First-principles data

## orthorhombic MgAu3B [Amm2, no. 38]
r²SCAN results
formation enthalpy: 0.08 eV atom⁻¹

## tetragonal K2BaTa2O7 [I4/mmm, no. 139]
LDA results
remark: doubtful: it includes the strain energy of another functional's geometry
formation enthalpy: -3.11 eV atom⁻¹

## monoclinic Ag2Cu3Al2 [C2/m, no. 12]
MACE-MPA-0 (machine-learned potential) results
formation enthalpy: -0.11 eV atom⁻¹

## monoclinic Al8CoPtNi2 [C2/m, no. 12]
LAK results
remark: doubtful: it includes the strain energy of another functional's geometry
formation enthalpy: -0.39 eV atom⁻¹